Simulation summary

crystal  space group  case  lab value  method  remark  result
orthorhombic NbW₃  Cmmm  neutral V_W center (8-fold site), 36-site supercell  -  DFT (r2SCAN)  -  avg. 1NN radial relaxation around the defect (+ outward, − inward) -0.032 Å; largest displacement magnitude among host-lattice atoms 0.054 Å
rhombohedral CaCl₂ (calcium dichloride)  R3̄m  -  CaCl2 (Pnnm): density = 2.15 g/cm³ (given as specific gravity)  rev-vdW-DF2  -  lattice parameter along the a axis 4.103 Å; c lattice constant 16.88 Å; mass per unit volume 2.246 g cm⁻³; average nearest-neighbor distance 2.746 Å; mean interlayer d-spacing 5.628 Å
HfSnSe2S2  P1  -  -  DFT (LDA)  doubtful: it includes the strain energy of another functional's geometry  formation energy per atom -0.86 eV atom⁻¹
trigonal NbWS₃Te  P3m1  neutral W_Nb center, 24-atom supercell, +0.8% in-plane biaxial strain, (0001)-oriented in the ordered crystal's frame  -  DFT (PBE)  doubtful  DOS within ~0.4 eV of E_F 0.336 states/eV per atom